Computed values

Within transition-state theory on rev-vdW-DF2//r²SCAN+rVV10, the reaction MoCl5 → MoCl4* + Cl* at a full inhibitor layer of C6H6 (bound by C6H6 → C6H5* + ½ H2; 2.7 per nm²) on W (110), bare (1.48 nm² slab cell, gas phase at 10 Pa) (remark: not checked against measurements; each molecule is taken to wait as the bound ion; from a constrained structure, not a true saddle; the adsorbed precursor is ionized, so this holds only at about one per cell; the inhibitors move aside, over an unknown barrier; the product can fall back, so it assumes a further step that takes 1 s; the rate leaves out the wait in a deeper state, so may be far too fast; the top may be a constrained point on the way into the layer; the top may be too high; with estimated vibrations) is found to have a log10(net TOF / s⁻¹) at 250 °C, without competing reactions of -1.2 and a log10(net TOF / s⁻¹) at 400 °C, without competing reactions of -1.2. The reaction Hf(NMe2)4 → C8H23HfN4* + H* (by C-H scission; Hf(NMe2)4 = tetrakis(dimethylamido)hafnium) at a full inhibitor layer of aniline (bound by aniline → C6H6N* + ½ H2; 3.3 per nm²) on bare Ru(10-10) (0.92 nm² cell, gas at 10 Pa) was studied in transition-state theory on r²SCAN+rVV10 (remark: not checked against measurements; an unconfirmed saddle; assumes that the H is carried off; crowded by its periodic images; r2SCAN+rVV10's magnetism here may be an artefact; the inhibitors move aside, over an unknown barrier; with estimated vibrations), where its log10(net TOF / s⁻¹) at 150 °C, without competing reactions equals -15.9, its log10(net TOF / s⁻¹) at 250 °C, without competing reactions equals -14.2 and its log10(net TOF / s⁻¹) at 350 °C, without competing reactions equals -13.0.